Relaxed structures from a DFT study of interstitial Ag in Ga3AlP4 (P-43m)

They can include metastable forms and reference structures, such as a clean host or a free molecule. Learned potentials proposed many of the starting structures, and made any amorphous part.

A periodic cell (AgAl6Ga18P24, charge +1), relaxed in r2SCAN with forces of up to 0.14 eV/Å left:
49
Lattice="-5.4595 -5.4595 5.4595 -5.4595 5.4595 5.4595 -5.4595 0 -10.9189" pbc="T T T"
P -6.832 1.351 -6.821
Ga -8.205 -2.645 -5.451
Ga -8.195 2.674 -5.453
Al -5.465 0.012 -5.441
P -6.822 -1.345 -4.073
P -9.563 1.359 -4.081
P -9.651 -4.009 -4.015
Ga -10.871 2.811 -2.789
Ga -5.459 -2.711 -2.719
Ga -8.19 0.009 -2.717
Ga -2.734 -0.004 -2.726
Ga -10.997 -2.636 -2.639
Ga -5.392 2.657 -2.639
P -4.102 -1.351 -1.362
P -12.226 1.434 -1.422
P -6.814 -4.062 -1.344
P -9.538 -1.349 -1.339
P -6.843 1.355 -1.334
P -9.562 4.105 -1.338
Ga -8.186 -2.72 0.023
Al -10.866 0.02 0.022
Al -5.47 -0.011 0.009
Al -0.074 0.028 -0.004
Ga -8.197 2.736 0.011
Ag -13.661 0.018 0.052
P -9.542 -4.1 1.366
P -12.209 -1.43 1.443
P -6.838 -1.351 1.38
P -1.395 -1.351 1.358
P -9.55 1.389 1.393
P -4.1 1.359 1.352
P -6.839 4.11 1.356
Ga -5.481 -2.713 2.734
Ga -8.2 0.003 2.741
Ga -2.749 0.009 2.727
Ga -5.537 2.666 2.67
Ga -13.646 0.021 2.817
P -4.172 4.049 4.035
P -6.852 -4.069 4.082
P -9.549 -1.349 4.119
P -4.118 -1.344 4.085
P -6.85 1.362 4.113
Ga -8.199 -2.723 5.47
Al -10.926 0.01 5.466
Al -5.468 0.014 5.46
Ga -8.21 2.741 5.453
P -6.836 -1.35 6.815
P -9.584 1.398 6.819
Ga -8.211 0.024 8.124

A periodic cell (AgAl6Ga18P24, charge +3), relaxed in r2SCAN:
49
Lattice="-5.4595 -5.4595 5.4595 -5.4595 5.4595 5.4595 -5.4595 0 -10.9189" pbc="T T T"
P -6.804 -1.348 -9.548
P -6.811 1.384 -6.853
Ga -8.308 -2.571 -5.589
Al -5.444 0.059 -5.469
Ga -8.199 2.702 -5.5
P -9.562 -4.071 -4.126
P -6.808 -1.272 -4.107
P -9.558 1.385 -4.112
Ga -10.93 -2.73 -2.758
Ga -2.676 0.027 -2.749
Ga -8.179 0.051 -2.748
Ga -10.904 2.729 -2.743
Ga -5.422 2.703 -2.722
Ga -5.311 -2.575 -2.631
P -9.49 -1.396 -1.446
P -12.306 1.392 -1.384
P -6.815 1.384 -1.374
P -4.002 -1.26 -1.298
P -9.595 4.065 -1.314
Al -10.823 -0.126 -0.092
Ga -8.176 -2.728 -0.016
Al -5.458 0.044 0.013
Ga -8.152 2.733 -0.007
P -12.263 -1.424 1.341
P -6.817 -1.343 1.333
Ag -12.27 1.418 1.349
P -9.516 -4.074 1.36
P -9.527 1.39 1.365
P -4.079 1.403 1.355
P -6.809 4.112 1.354
Ga -5.474 -2.724 2.69
Ga -8.175 -0.035 2.735
Ga -2.7 0.033 2.69
Ga -5.45 2.723 2.715
Ga -13.715 -0.153 2.786
P -4.162 -1.258 4.001
P -6.787 -4.059 4.095
P -9.531 -1.369 4.083
P -12.237 1.39 4.094
P -6.843 1.403 4.066
Ga -8.177 -2.735 5.445
Al -5.489 0.039 5.447
Al -5.452 5.432 5.425
Al -10.868 -0.032 5.455
Ga -8.152 2.737 5.475
P -6.813 -1.345 6.807
P -9.542 1.398 6.815
Ga -8.214 -0.044 8.167
P -9.555 -1.369 9.537

A periodic cell (AgAl6Ga18P24, charge +3, atomic moments summing to 1.2 μB), relaxed in r2SCAN:
49
Lattice="-5.4595 -5.4595 5.4595 -5.4595 5.4595 5.4595 -5.4595 0 -10.9189" pbc="T T T"
P -6.816 -1.36 -9.533
P -6.829 1.372 -6.823
Ga -8.344 -2.632 -5.595
Al -5.454 0.022 -5.459
Ga -8.234 2.722 -5.503
P -9.601 -4.106 -4.104
P -6.819 -1.354 -4.093
P -9.557 1.367 -4.095
Ga -10.951 -2.736 -2.742
Ga -8.193 0.013 -2.734
Ga -2.694 0.02 -2.743
Ga -10.917 2.721 -2.743
Ga -5.302 -2.629 -2.597
P -9.496 -1.429 -1.435
P -12.309 1.356 -1.393
P -6.813 1.374 -1.378
P -4.01 -1.283 -1.291
P -9.613 4.029 -1.296
Al -10.802 -0.107 -0.117
Ga -8.187 -2.736 0.011
Al -5.462 0.022 0.019
Ga -8.156 2.719 0
P -6.83 -1.357 1.345
P -9.543 -4.094 1.366
P -12.277 -1.38 1.359
Ag -12.278 1.378 1.359
P -9.517 1.354 1.37
P -4.091 1.391 1.366
P -6.824 4.091 1.366
Ga -5.486 -2.736 2.697
Ga -2.727 0.017 2.705
Ga -5.469 2.715 2.722
Ga -10.865 -2.731 2.76
Ga -13.769 -0.121 2.84
Ga -8.17 -0.037 2.756
P -4.176 -1.285 4.019
P -6.81 -4.077 4.093
P -9.526 -1.372 4.106
P -12.254 1.362 4.129
P -6.841 1.384 4.089
P -4.122 4.083 4.08
Al -5.482 5.424 5.428
Ga -8.181 -2.743 5.459
Al -10.879 -0.046 5.475
Al -5.493 0.027 5.466
Ga -8.165 2.722 5.488
P -6.825 -1.362 6.818
P -9.554 1.38 6.827
Ga -8.234 -0.055 8.169

A periodic cell (AgAl6Ga18P24, charge -1), relaxed in r2SCAN with forces of up to 0.11 eV/Å left:
49
Lattice="-5.4595 -5.4595 5.4595 -5.4595 5.4595 5.4595 -5.4595 0 -10.9189" pbc="T T T"
Ga -8.177 -0.008 -8.197
P -6.814 1.352 -6.837
Ga -8.187 -2.639 -5.464
Al -10.914 0.004 -5.455
Al -5.458 0.004 -5.468
Ga -8.179 2.687 -5.461
P -6.807 -1.336 -4.081
P -4.057 1.325 -4.094
P -9.551 1.353 -4.093
P -9.631 -3.984 -4.022
Ga -10.847 2.854 -2.821
Ga -8.196 -0.007 -2.726
Ga -2.696 -0.021 -2.731
Ga -10.985 -2.597 -2.645
Ga -5.379 2.596 -2.641
P -12.201 1.467 -1.45
P -6.799 -4.078 -1.35
P -4.085 -1.379 -1.378
P -9.537 4.128 -1.366
P -9.536 -1.338 -1.321
P -6.834 1.325 -1.331
Ga -8.18 -2.746 0.015
Ag -13.644 -0.002 0.008
Al -10.905 0.015 0.006
Al -5.456 -0.03 -0.005
Ga -8.198 2.712 -0.012
P -1.376 -1.338 1.319
P -4.084 1.323 1.33
P -6.823 4.056 1.336
P -12.186 -1.455 1.449
P -6.826 -1.377 1.367
P -9.557 1.373 1.376
Ga -5.53 2.6 2.642
Ga -5.47 -2.731 2.727
Ga -8.211 -0.016 2.724
Ga -10.91 2.73 2.729
Ga -13.627 0.022 2.764
P -4.181 4.01 4.009
P -6.824 -4.086 4.085
P -9.544 -1.398 4.112
P -4.11 -1.337 4.076
P -6.857 1.326 4.095
Al -5.466 -5.443 5.447
Ga -8.194 2.716 5.44
Ga -8.18 -2.746 5.47
Al -10.915 -0.012 5.457
P -6.839 -1.33 6.82
P -9.58 1.387 6.806
Ga -8.209 0.024 8.148

A periodic cell (AgAl6Ga18P24, atomic moments summing to 0.4 μB), relaxed in r2SCAN with forces of up to 0.12 eV/Å left:
49
Lattice="-5.4595 -5.4595 5.4595 -5.4595 5.4595 5.4595 -5.4595 0 -10.9189" pbc="T T T"
P -6.83 1.354 -6.823
Ga -8.202 -2.634 -5.45
Ga -8.194 2.685 -5.451
Al -5.466 0.011 -5.449
P -6.819 -1.335 -4.07
P -4.077 1.348 -4.088
P -9.564 1.359 -4.081
P -9.648 -3.989 -4.011
Ga -10.866 2.837 -2.798
Ga -5.459 -2.714 -2.718
Ga -8.198 0.006 -2.715
Ga -2.722 -0.005 -2.722
Ga -10.999 -2.611 -2.634
Ga -5.394 2.633 -2.635
P -4.1 -1.356 -1.363
P -12.22 1.456 -1.428
P -6.812 -4.063 -1.342
P -9.543 -1.338 -1.324
P -6.845 1.346 -1.326
P -9.553 4.121 -1.347
Ga -8.189 -2.726 0.025
Ag -13.66 0.018 0.039
Al -10.891 0.022 0.02
Al -5.469 -0.012 0.009
Al -0.047 0.028 0
Ga -8.202 2.731 0.007
P -1.392 -1.341 1.343
P -4.096 1.348 1.347
P -6.838 -1.356 1.379
P -9.56 1.388 1.389
P -6.836 4.091 1.354
P -12.204 -1.435 1.452
Ga -5.481 -2.714 2.737
Ga -8.212 0 2.738
Ga -2.739 0.005 2.728
Ga -5.537 2.64 2.663
Ga -13.643 0.028 2.795
P -4.182 4.037 4.03
P -6.842 -4.072 4.089
P -9.554 -1.367 4.121
P -4.12 -1.333 4.085
P -6.86 1.349 4.11
Ga -8.196 -2.729 5.474
Al -10.927 0.006 5.467
Al -5.468 0.013 5.468
Ga -8.209 2.734 5.452
P -6.845 -1.334 6.823
P -9.588 1.399 6.82
Ga -8.216 0.029 8.143

A periodic cell (AgAl6Ga18P24, charge +2, atomic moments summing to 0.6 μB), relaxed in r2SCAN:
49
Lattice="-5.4595 -5.4595 5.4595 -5.4595 5.4595 5.4595 -5.4595 0 -10.9189" pbc="T T T"
P -6.805 -1.349 -9.554
P -6.814 1.381 -6.849
Ga -8.301 -2.587 -5.584
Al -5.448 0.053 -5.47
Ga -8.197 2.715 -5.495
P -9.574 -4.083 -4.121
P -6.81 -1.286 -4.106
P -9.554 1.384 -4.11
Ga -10.935 -2.726 -2.76
Ga -2.682 0.031 -2.753
Ga -8.179 0.05 -2.744
Ga -10.908 2.735 -2.748
Ga -5.316 -2.59 -2.636
P -9.492 -1.403 -1.445
P -12.294 1.377 -1.395
P -6.811 1.382 -1.373
P -4.01 -1.27 -1.305
P -9.592 4.058 -1.314
Al -10.818 -0.107 -0.098
Ga -8.175 -2.723 -0.009
Al -5.457 0.044 0.014
Ga -8.146 2.738 -0.002
P -12.264 -1.412 1.341
P -6.816 -1.346 1.338
P -9.525 -4.077 1.356
Ag -12.27 1.412 1.35
P -9.514 1.377 1.359
P -4.078 1.403 1.352
P -6.804 4.113 1.355
Ga -10.885 -2.744 2.733
Ga -5.469 -2.723 2.69
Ga -8.171 -0.022 2.737
Ga -2.704 0.037 2.688
Ga -5.449 2.732 2.716
Ga -13.721 -0.129 2.795
P -4.153 -1.269 4.008
P -6.795 -4.065 4.083
P -9.533 -1.367 4.082
P -12.246 1.381 4.106
P -6.832 1.396 4.073
Ga -8.173 -2.726 5.442
Al -5.457 5.444 5.423
Al -10.871 -0.02 5.454
Al -5.482 0.039 5.452
Ga -8.154 2.737 5.472
P -6.816 -1.347 6.805
P -9.54 1.39 6.814
Ga -8.21 -0.03 8.167
P -9.553 -1.367 9.538

A periodic cell (AgAl6Ga18P24, charge -1), relaxed in r2SCAN with forces of up to 0.18 eV/Å left:
49
Lattice="-5.4595 -5.4595 5.4595 -5.4595 5.4595 5.4595 -5.4595 0 -10.9189" pbc="T T T"
Ga -8.143 0.024 -8.203
P -6.799 1.357 -6.787
P -9.508 4.037 -6.809
Ga -9.202 -3.833 -6.581
Al -10.868 0.015 -5.463
Al -5.386 0.066 -5.405
Ga -8.162 2.698 -5.424
Ag -8.143 -2.277 -5.013
P -12.189 -1.45 -4.162
P -9.521 1.363 -4.053
P -12.239 4.081 -4.067
P -9.554 -4.142 -3.974
P -6.558 -1.096 -3.807
Ga -13.531 -0.135 -2.808
Ga -10.887 -2.753 -2.681
Ga -2.73 0.014 -2.705
Ga -10.884 2.725 -2.691
Ga -5.394 -2.69 -2.632
Ga -8.139 0.086 -2.619
P -12.228 1.317 -1.395
P -6.793 -4.074 -1.327
P -9.537 -1.33 -1.338
P -4.029 -1.347 -1.275
P -6.789 1.467 -1.277
P -9.536 4.101 -1.303
Ga -8.155 -2.67 -0.002
Al -16.35 -0.005 0.015
Al -10.91 0.013 0.033
Al -5.422 0.05 0.013
Ga -8.17 2.781 0.079
P -6.828 -1.286 1.335
P -9.48 -4.02 1.383
P -12.266 -1.358 1.392
P -9.553 1.401 1.406
P -4.052 1.394 1.369
P -6.794 4.119 1.421
Ga -10.89 -2.701 2.747
Ga -5.512 -2.69 2.67
Ga -8.178 0.041 2.744
Ga -13.621 -0.016 2.787
Ga -5.43 2.708 2.757
P -4.104 -1.287 4.024
P -6.833 -4.09 4.094
P -9.533 -1.328 4.104
P -6.808 1.375 4.129
Ga -8.183 -2.732 5.428
Al -10.902 0.011 5.486
Ga -8.144 2.73 5.511
P -9.508 1.351 6.832

A periodic cell (AgAl6Ga18P24, charge -1), relaxed in r2SCAN with forces of up to 0.16 eV/Å left:
49
Lattice="-5.4595 -5.4595 5.4595 -5.4595 5.4595 5.4595 -5.4595 0 -10.9189" pbc="T T T"
Al -5.465 0.016 -10.864
P -6.827 -1.364 -9.465
Ga -8.186 -0.018 -8.154
P -9.568 -1.364 -6.794
P -6.837 1.364 -6.786
P -9.531 4.028 -6.727
Ga -8.214 -2.726 -5.437
Al -10.938 -0.014 -5.429
Al -5.484 0.007 -5.432
Ga -8.193 2.679 -5.381
P -9.563 -4.067 -4.054
P -12.317 -1.357 -4.051
P -6.855 -1.365 -4.08
P -9.582 1.344 -4.039
Ga -2.777 0.084 -2.771
Ga -10.949 -2.722 -2.699
Ga -5.496 -2.735 -2.728
Ga -8.212 -0.009 -2.701
Ga -10.94 2.728 -2.687
Ga -5.494 2.745 -2.688
Ga -13.669 -0.059 -2.618
P -4.179 -1.323 -1.415
P -6.849 -4.098 -1.336
P -9.585 -1.355 -1.34
P -12.303 1.361 -1.315
P -6.858 1.362 -1.34
P -9.58 4.091 -1.32
Ga -8.209 -2.714 -0.005
Al -10.959 -0.011 0.039
Al -5.478 -0.009 0.001
Ga -8.248 2.69 0.026
P -9.607 -4.03 1.345
P -12.322 -1.364 1.414
P -6.839 -1.378 1.363
P -9.596 1.334 1.396
P -4.068 1.311 1.35
P -6.886 4.034 1.362
Ga -8.198 -0.028 2.736
Ga -5.389 2.671 2.691
Ga -5.524 -2.707 2.806
Ga -13.685 0.011 2.772
P -9.587 -1.353 4.13
P -6.799 1.288 4.068
P -6.879 -4.035 4.163
Ga -7.104 3.821 4.379
Ga -8.228 -2.7 5.501
Al -10.988 -0.044 5.513
Ag -8.611 2.349 5.613
P -9.828 1.1 7.136

A periodic cell (AgAl6Ga18P24, charge +1), relaxed in r2SCAN with forces of up to 0.16 eV/Å left:
49
Lattice="-5.4595 -5.4595 5.4595 -5.4595 5.4595 5.4595 -5.4595 0 -10.9189" pbc="T T T"
P -6.915 1.382 -6.817
Ga -8.263 -2.7 -5.526
Al -5.472 0.081 -5.502
Ga -8.267 2.752 -5.454
P -9.691 -4.133 -4.148
P -6.818 -1.289 -4.141
P -9.635 1.399 -4.096
P -4.154 1.385 -4.066
Ga -11.073 -2.696 -2.724
Ag -8.267 -2.707 -2.71
Ga -5.438 -2.705 -2.698
Ga -2.785 0.017 -2.718
Ga -8.259 0.103 -2.715
Ga -10.989 2.753 -2.724
Ga -5.518 2.752 -2.708
P -12.35 1.383 -1.37
P -9.693 -1.276 -1.284
P -4.136 -1.328 -1.331
P -6.874 1.397 -1.339
P -9.623 4.094 -1.344
Al -5.514 0.026 0.015
Al -0.126 -0.044 -0.048
Ga -8.242 2.752 0.019
Ga -8.243 -2.697 0.09
Al -11.041 0.087 0.081
P -12.347 -1.367 1.375
P -1.445 -1.357 1.385
P -6.867 -1.326 1.391
P -9.59 1.384 1.387
P -4.159 1.389 1.372
P -6.891 4.098 1.396
Ga -5.522 -2.712 2.743
Ga -13.716 -0.055 2.739
Ga -2.806 0.021 2.727
Ga -5.524 2.73 2.743
Ga -8.24 0.018 2.757
P -6.895 -4.067 4.093
P -9.602 -1.356 4.1
P -4.177 -1.324 4.094
P -6.891 1.388 4.114
P -4.158 4.1 4.09
P -12.275 1.323 4.169
Ga -8.255 -2.722 5.466
Al -10.923 -0.045 5.535
Al -5.532 0.025 5.469
Ga -8.252 2.739 5.478
P -6.912 -1.328 6.815
P -9.612 1.391 6.849
Ga -8.263 0.018 8.202

A periodic cell (AgAl6Ga18P24, charge -1), relaxed in r2SCAN with forces of up to 0.16 eV/Å left:
49
Lattice="-5.4595 -5.4595 5.4595 -5.4595 5.4595 5.4595 -5.4595 0 -10.9189" pbc="T T T"
Ga -8.15 0.018 -8.183
P -6.793 1.364 -6.791
P -9.516 4.041 -6.805
Ga -9.273 -3.83 -6.594
Al -10.869 0.006 -5.457
Al -5.386 0.072 -5.399
Ga -8.16 2.7 -5.428
Al -10.908 5.445 -5.428
Ag -7.867 -2.505 -5.107
P -12.202 -1.436 -4.146
P -9.524 1.371 -4.058
P -12.249 4.078 -4.055
P -9.549 -4.135 -3.989
P -6.574 -1.09 -3.811
Ga -13.554 -0.112 -2.795
Ga -10.882 -2.75 -2.694
Ga -2.73 0.023 -2.702
Ga -10.882 2.726 -2.69
Ga -5.394 -2.669 -2.628
Ga -8.153 0.089 -2.626
P -12.212 1.314 -1.393
P -6.797 -4.069 -1.332
P -9.537 -1.333 -1.343
P -4.024 -1.338 -1.268
P -6.794 1.464 -1.287
P -9.539 4.104 -1.299
Ga -8.159 -2.673 -0.006
Al -10.9 0.012 0.033
Al -5.423 0.06 0.013
Ga -8.169 2.782 0.076
P -6.849 -1.267 1.324
P -9.483 -4.011 1.389
P -12.27 -1.35 1.389
P -9.557 1.413 1.407
P -4.055 1.391 1.382
P -6.799 4.123 1.424
Ga -10.896 -2.689 2.748
Ga -5.537 -2.653 2.657
Ga -8.191 0.049 2.749
Ga -13.629 -0.012 2.786
Ga -5.436 2.71 2.762
P -4.097 -1.31 4.048
P -6.833 -4.078 4.099
P -9.537 -1.325 4.114
P -6.809 1.371 4.133
Ga -8.186 -2.729 5.442
Al -10.911 0.018 5.487
Ga -8.145 2.728 5.514
P -9.525 1.364 6.833

A periodic cell (AgAl6Ga18P24, charge -1), relaxed in r2SCAN with forces of up to 0.11 eV/Å left:
49
Lattice="-5.4595 -5.4595 5.4595 -5.4595 5.4595 5.4595 -5.4595 0 -10.9189" pbc="T T T"
P -6.739 -1.3 -9.512
Ga -8.166 -0.001 -8.186
P -6.782 1.354 -6.862
P -9.521 -1.381 -6.848
Ga -8.143 -2.735 -5.507
Al -5.419 -0.025 -5.518
Ga -8.151 2.697 -5.499
P -9.503 -4.111 -4.159
P -6.822 -1.337 -4.152
P -9.531 1.346 -4.132
Ga -10.873 -2.761 -2.785
Ga -5.473 -2.704 -2.785
Ga -13.575 -0.058 -2.758
Ga -8.193 -0.022 -2.766
Ga -2.655 -0.021 -2.806
Ga -5.451 2.623 -2.771
Ga -10.871 2.715 -2.753
P -14.961 -1.393 -1.399
P -9.53 -1.406 -1.411
P -3.996 -1.358 -1.436
P -12.244 1.342 -1.411
P -6.815 1.295 -1.396
P -9.505 4.074 -1.415
Ga -8.129 -2.838 -0.123
Al -5.377 -0.037 -0.074
Ga -8.125 2.719 -0.051
Al -16.321 -0.014 -0.049
Al -10.89 -0.023 -0.049
P -6.529 -1.656 1.087
P -9.559 1.415 1.242
P -9.509 -4.143 1.298
P -12.237 -1.421 1.309
P -6.756 4.086 1.298
P -4.068 1.327 1.355
Ag -8.379 -0.664 2.087
Ga -13.628 -0.064 2.628
Ga -5.36 -2.817 2.704
Ga -5.43 2.722 2.693
Ga -9.096 1.036 3.738
P -12.28 1.277 3.963
P -6.773 -4.133 4.051
P -9.578 -1.537 4.097
P -6.734 1.427 4.129
Ga -8.157 -2.808 5.431
Al -10.852 0.006 5.39
Al -5.44 -0.018 5.428
Ga -8.08 2.804 5.539
P -6.781 -1.417 6.777
P -9.45 1.307 6.829

A periodic cell (AgAl12Ga36P48, charge +1), relaxed in r2SCAN:
97
Lattice="5.4595 10.9189 5.4595 5.4595 5.4595 -10.9189 -5.4595 10.9189 -5.4595" pbc="T T T"
P 1.277 17.825 -14.949
Ga 2.732 16.392 -13.554
P 4.095 12.268 -12.268
P 1.351 15.009 -12.273
P 4.111 17.764 -12.258
P 4.079 23.193 -12.273
Al 5.459 10.918 -10.899
Ga 2.742 13.654 -10.923
Al 0.001 16.395 -10.918
Al 5.465 16.378 -10.903
Ga 2.727 19.121 -10.905
Al 5.453 21.826 -10.92
P 4.072 9.573 -9.551
P 1.369 12.29 -9.577
P -1.366 15.028 -9.57
P 4.094 15.017 -9.554
P 1.364 17.752 -9.556
P 6.823 12.287 -9.549
P 4.091 20.481 -9.546
P 6.808 23.19 -9.544
Ga 0.071 13.72 -8.255
Ga 2.721 10.941 -8.186
Ga 8.176 10.919 -8.18
Ga 5.459 13.652 -8.186
Ga 2.744 16.397 -8.196
Ga 8.178 16.38 -8.193
Ga 5.459 19.113 -8.188
Ga 2.727 21.844 -8.185
Ga 5.455 24.571 -8.191
Ga 5.379 8.267 -8.106
P -1.294 12.349 -6.885
P 4.072 6.827 -6.807
P 1.372 9.55 -6.837
P 6.818 9.575 -6.799
P 4.095 12.29 -6.822
P 1.386 15.034 -6.83
P 6.823 15.017 -6.825
P 4.102 17.749 -6.824
P 9.534 17.762 -6.837
P 1.365 20.475 -6.826
P 6.824 20.478 -6.827
P 4.096 23.209 -6.826
Al 0.076 10.918 -5.451
Ga -2.734 13.745 -5.459
Ga 2.738 13.657 -5.461
Ga 8.179 13.65 -5.457
Al 0.003 16.377 -5.473
Al 5.458 16.378 -5.461
Al 10.839 16.386 -5.463
Ga 2.73 19.107 -5.469
Ga 8.177 19.113 -5.455
Al 5.459 21.841 -5.472
Ga 2.722 8.197 -5.443
Ag -2.732 10.921 -5.428
Al 5.452 10.937 -5.44
P 1.372 6.811 -4.097
P 4.091 9.56 -4.09
P 1.379 12.302 -4.084
P 6.821 12.293 -4.087
P -1.354 15.035 -4.08
P 4.096 15.018 -4.096
P 9.539 15.012 -4.085
P 1.367 17.735 -4.113
P 6.817 17.747 -4.097
P 4.102 20.469 -4.11
P -1.284 9.487 -4.019
Ga -0.073 19.039 -2.798
Ga 2.725 21.85 -2.818
Ga -2.727 5.453 -2.727
Ga 2.744 5.461 -2.732
Ga 5.46 8.193 -2.73
Ga 2.737 10.923 -2.723
Ga 0.001 13.652 -2.727
Ga 5.457 13.654 -2.727
Ga 2.725 16.371 -2.737
Ga 8.179 16.386 -2.729
Ga 5.458 19.11 -2.733
Ga 0.079 8.117 -2.646
P 1.348 4.119 -1.382
P 4.098 6.826 -1.366
P 4.094 12.292 -1.363
P 1.362 15.016 -1.369
P 6.821 15.021 -1.367
P 4.108 17.727 -1.38
P 1.292 20.418 -1.435
P 1.38 9.565 -1.346
Ga 2.732 8.181 0.003
Al 5.454 10.915 -0.014
Ga 2.726 13.65 -0.002
Ga 8.191 13.656 -0.012
Al 5.46 16.368 0.005
Ga 2.734 19.022 0.001
P 6.804 12.305 1.338
P 4.08 9.563 1.352
P 1.363 12.293 1.364
P 4.091 15.013 1.364
Ga 5.454 13.652 2.728

A periodic cell (AgAl12Ga36P48, charge -1), relaxed in r2SCAN with forces of up to 0.11 eV/Å left:
97
Lattice="5.4595 10.9189 5.4595 5.4595 5.4595 -10.9189 -5.4595 10.9189 -5.4595" pbc="T T T"
P 1.314 15.072 -12.351
Ga 1.711 12.54 -12.037
Al -0.002 16.368 -10.925
Ga 2.731 19.097 -10.921
Ag 2.737 14.104 -10.461
P 4.081 9.555 -9.562
P 6.807 12.282 -9.558
P -1.365 14.992 -9.565
P 1.372 17.728 -9.552
P 4.097 20.461 -9.557
P 1.303 12.237 -9.463
P 4.355 15.271 -9.297
Ga 2.74 5.462 -8.198
Ga 0.002 8.189 -8.192
Ga 5.451 8.189 -8.195
Ga -2.721 10.918 -8.181
Ga 2.718 10.91 -8.176
Ga -0.021 13.634 -8.156
Ga 0.002 19.088 -8.195
Ga 5.467 19.069 -8.198
Ga 2.698 21.814 -8.2
Ga 5.397 24.566 -8.245
Ga 5.512 13.659 -8.133
Ga 2.757 16.444 -8.109
P 6.838 20.418 -6.859
P 4.096 6.826 -6.824
P 1.361 9.539 -6.813
P 6.823 9.548 -6.831
P -1.386 12.282 -6.795
P 4.099 12.284 -6.827
P 1.366 15.019 -6.824
P 6.873 15.016 -6.784
P 4.101 17.797 -6.75
P 1.354 20.452 -6.822
P 4.034 23.183 -6.845
Al 0.042 5.47 -5.498
Ga 2.732 8.18 -5.468
Al -5.443 10.921 -5.478
Al -0.009 10.903 -5.461
Al 5.453 10.91 -5.473
Ga 2.727 13.644 -5.465
Ga 8.207 13.641 -5.455
Ga -2.743 13.651 -5.457
Al 0 16.369 -5.461
Al 5.471 16.376 -5.452
Ga 8.191 19.087 -5.47
Al 5.459 21.824 -5.49
Ga 2.725 19.131 -5.413
P 1.38 6.822 -4.108
P -1.375 9.54 -4.103
P 4.101 9.54 -4.104
P -4.103 12.294 -4.104
P 1.359 12.272 -4.107
P 6.821 12.274 -4.119
P -1.365 15.01 -4.097
P 4.096 15.009 -4.102
P 9.543 15.037 -4.136
P 1.352 17.739 -4.094
P 6.826 17.746 -4.091
P 4.093 20.483 -4.082
Ga 0.03 2.704 -2.733
Ga 2.737 5.445 -2.743
Ga -0.004 8.169 -2.745
Ga -2.734 10.922 -2.746
Ga 2.726 10.896 -2.747
Ga -0.004 13.632 -2.736
Ga 5.466 13.637 -2.749
Ga 2.728 16.372 -2.739
Ga -0.006 19.101 -2.73
P 1.37 4.092 -1.373
P -1.331 6.76 -1.44
P 4.092 6.813 -1.368
P 1.354 9.547 -1.376
P -1.361 12.271 -1.366
P 4.112 12.251 -1.399
P 1.374 14.994 -1.383
P 6.836 15.009 -1.394
P -1.368 17.731 -1.371
P 4.1 17.735 -1.378
P 1.367 20.466 -1.375
Al -0.016 5.452 -0.017
Ga 2.716 8.177 -0.009
Al 5.458 10.9 -0.004
Al 0.055 10.96 0.007
Ga 2.775 13.634 -0.047
Ga 8.172 13.633 -0.014
Al 0.001 16.352 -0.024
Ga 2.725 19.089 -0.018
P 1.426 12.321 1.337
P 4.187 14.95 1.27
P 1.37 17.709 1.322
P 4.087 9.54 1.356
P 6.829 12.261 1.358
Ga 2.806 16.249 2.619
Ga 2.721 5.455 2.718
Ga 2.736 10.918 2.722
P 4.108 12.281 4.083

A periodic cell (AgAl12Ga36P48, atomic moments summing to 0.4 μB), relaxed in r2SCAN:
97
Lattice="5.4595 10.9189 5.4595 5.4595 5.4595 -10.9189 -5.4595 10.9189 -5.4595" pbc="T T T"
P 1.269 17.847 -14.923
Ga 2.725 10.928 -13.632
Ga -0.01 13.664 -13.63
Ga 2.723 16.403 -13.553
P 4.087 12.281 -12.252
P 1.344 15.027 -12.253
P 4.068 23.201 -12.261
P 4.106 17.78 -12.25
Ga 2.722 8.206 -10.903
Al 0.004 10.935 -10.924
Al 5.447 10.922 -10.889
Ga 2.738 13.663 -10.916
Al -0.011 16.406 -10.903
Al 5.461 16.389 -10.9
Ga 2.721 19.132 -10.898
Al 5.449 21.847 -10.904
P 1.383 12.295 -9.581
P -1.37 15.039 -9.563
P 4.071 9.578 -9.535
P 6.816 12.298 -9.549
P 4.09 15.033 -9.548
P 1.359 17.763 -9.548
P 6.823 17.76 -9.548
P 4.09 20.49 -9.537
P 6.807 23.211 -9.534
Ga 0.08 13.717 -8.264
Ga 2.716 5.481 -8.174
Ga 0.003 8.203 -8.184
Ga 2.726 10.948 -8.178
Ga 8.166 10.931 -8.173
Ga 5.452 13.66 -8.181
Ga 2.736 16.408 -8.184
Ga 8.182 16.392 -8.177
Ga 5.462 19.12 -8.179
Ga 2.722 21.856 -8.179
Ga 5.37 8.267 -8.073
P -1.291 12.376 -6.884
P 4.054 6.838 -6.779
P 1.37 9.566 -6.825
P 6.814 9.594 -6.784
P 4.09 12.304 -6.809
P 1.383 15.043 -6.828
P 6.815 15.027 -6.82
P 4.102 17.758 -6.815
P 9.542 17.775 -6.824
P 1.354 20.492 -6.819
P 6.823 20.486 -6.815
P 4.086 23.22 -6.811
Ga 2.723 2.752 -5.46
Al 0.049 10.929 -5.451
Ga 2.731 13.671 -5.453
Al 0.001 16.38 -5.473
Al 5.461 16.393 -5.45
Ga 2.724 19.117 -5.469
Al -0.002 5.469 -5.446
Ga 2.712 8.206 -5.43
Ag -2.739 10.938 -5.427
Al 5.453 10.95 -5.434
Ga -2.739 13.731 -5.448
Ga 8.177 13.667 -5.448
Al 10.86 16.405 -5.447
P 1.369 6.825 -4.085
P 4.085 9.577 -4.085
P 1.365 12.312 -4.086
P 6.816 12.311 -4.078
P -1.362 15.048 -4.076
P 4.095 15.033 -4.09
P 9.54 15.027 -4.074
P 1.365 17.738 -4.12
P 6.82 17.759 -4.091
P 4.104 20.475 -4.11
P -1.292 9.502 -4.007
Ga -0.065 19.038 -2.784
Ga 2.729 21.857 -2.796
Ga -0.007 2.75 -2.721
Ga 2.738 5.466 -2.722
Ga 5.452 8.202 -2.724
Ga 2.725 10.936 -2.72
Ga -0.001 13.667 -2.72
Ga 5.452 13.665 -2.714
Ga 2.723 16.385 -2.73
Ga 0.065 8.12 -2.64
P 1.346 4.128 -1.363
P 4.092 6.838 -1.357
P 4.087 12.301 -1.352
P 1.356 15.036 -1.354
P 6.813 15.037 -1.357
P 4.103 17.743 -1.372
P 1.281 20.43 -1.427
P 1.371 9.575 -1.343
Ga 2.727 8.195 0.009
Al 5.449 10.931 0.005
Ga 2.723 13.664 0.008
Ga 2.729 19.046 0.007
P 4.08 9.569 1.367
P 6.806 12.315 1.356
P 4.085 15.034 1.373
